clean CoSi2(111) (Si-Co-Si trilayer at the surface) after uptake of 3.6 N/nm² (simulation cell with a 1.10 nm² cross-section parallel to the surface) was studied in r²SCAN+rVV10 (remark: a rebuilt layer, which a real surface needn't reach; this coverage is unstable against its neighbours, or a lower structure was missed), where its mean atoms-in-molecules (AIM) charge by Bader partitioning for added N with Si coordination number 3 equals -2.34 e and its average N–Si bond length of added N bonded to 3 Si equals 1.778 Å.

Carbon trapped by the aluminum vacancy in intermetallic Mo3Al (space group #223) was studied in PBEsol on rescaled r²SCAN geometries (remark: not checked against measurements), where its log10 of the vacancy concentration per host atom required to trap 50% of the C at 100 °C equals -29.1, its log10 of the vacancy concentration per host atom required to trap 50% of the C at 400 °C equals -16.6 and its log10 of the vacancy concentration per host atom required to trap 50% of the C at 800 °C equals -10.9.